Q: What does r²SCAN give for ThIrTe (Imm2)?
A: The net magnetic moment is 0.0 μB/atom.

Task: estimate the r²SCAN result for TlAsTe2 (P2/c).
Answer: net magnetic moment 0.0 μB/atom

Q: What does r²SCAN give for ScGaC (Cmcm, #63)?
A: The net magnetic moment is 0.0 μB/atom.

Task: estimate the r2SCAN+rVV10 result for MoS3 (molybdenum trisulfide) (P-1, #2).
Answer: net magnetic moment 0.0 μB/atom

Q: What does r²SCAN give for cubic perovskite cesium strontium fluoride?
A: The net magnetic moment is 0.0 μB/atom.

Q: What does r²SCAN give for Ag2HgAl2Se5 (C2)?
A: The net magnetic moment is 0.0 μB/atom.

Q: What does r2SCAN+rVV10 give for Lu2SnO2 (I4/mmm, #139)?
A: The net magnetic moment is 0.0 μB/atom.

Q: What does r²SCAN give for Ta2O5 (tantalum pentoxide) (C2/m, #12)?
A: The net magnetic moment is 0.0 μB/atom.

Task: estimate the r2SCAN+rVV10 result for CaInSe (P4/nmm, #129).
Answer: net magnetic moment 0.0 μB/atom

Q: What does r²SCAN give for DyTl (Pm-3m, #221) (remark: 4f moments left out)?
A: The net magnetic moment is 0.0 μB/atom.

Task: estimate the r²SCAN result for LiSr2Ge3 (P6/mmm, #191).
Answer: net magnetic moment 0.0 μB/atom

Q: What does HSE06+D3 give for InSeI (indium selenoiodide) (Pnnm, #58)?
A: The net magnetic moment is 0.0 μB/atom.

Task: estimate the r²SCAN result for IrAl2Si (P-3m1).
Answer: net magnetic moment 0.0 μB/atom

Q: What does r²SCAN give for Rb2NaBN2 (I4/mmm, #139)?
A: The net magnetic moment is 0.0 μB/atom.

Task: estimate the r²SCAN result for NiPtInSb (P3m1, #156).
Answer: net magnetic moment 0.0 μB/atom

Task: estimate the HSE06 result for YPtP (P-6m2, #187).
Answer: net magnetic moment 0.0 μB/atom